non-crystalline InGaZnO4 formed by cooling at 270 kelvin per picosecond, Ga atom (neighbours O at 1.84, 1.91 and 1.96 Å; H at 1.56 Å; nearest metal Zn at 3.02 Å; 1.56 Å from the defect) at interstitial H (charge -1; as H on metal; nearest metals Ga at 1.6 Å, Zn at 2.5 Å, Zn at 2.8 Å, Ga at 3.1 Å and Ga at 3.2 Å) by HSE06 ΔSCF on r2SCAN geometries (remark: not checked against measurements; a learned potential made the glass; usually not the lowest form at this charge; without the cell's charged background, about 0.2 eV higher per unit of positive charge) => ΔE_B(Ga 2p) with respect to the pristine-film Ga average -0.64 eV